{"formula": "YOH", "sg": "No. 166", "xc": "AM05", "volume per atom [Å³ per atom]": 12.4}
{"formula": "ZrMo3S4Se2Te2", "sg": "P1", "xc": "r²SCAN+D3(BJ)", "volume per atom [Å³ per atom]": 21.0}
{"formula": "LaSeCl", "sg": "No. 216", "xc": "HSE06", "volume per atom [Å³ per atom]": 28.7}
{"formula": "Ir₂VTaO₈", "sg": "No. 71", "xc": "r²SCAN", "volume per atom [Å³ per atom]": 10.8}
{"formula": "SnZrO₄", "sg": "No. 19", "xc": "rigid-ion Morse (force field)", "volume per atom [Å³ per atom]": 11.2}
{"formula": "AuV₂Ti₂", "sg": "No. 139", "xc": "MACE-MPA-0 (machine-learned potential)", "volume per atom [Å³ per atom]": 15.5}
{"formula": "Si3N", "sg": "P6322", "xc": "LDA", "volume per atom [Å³ per atom]": 12.1}
{"formula": "Li2SOH2", "sg": "Pmn21", "xc": "WC", "remark": "doubtful: it relaxed to a cell whose proportions differ from the given one's by over 8%", "volume per atom [Å³ per atom]": 10.6}